DFT (PBEsol) gives a (100) film of tantalum monoarsenide (TaAs) (thickness ≈ 9 Å) a WF of 4.76 eV.
DFT (r2SCAN) predicts that the (1 0 0) surface plane of monoclinic YSc5N6 (C2/m) (t_film = 6.9 Å) has an ionization potential of 3.87 eV.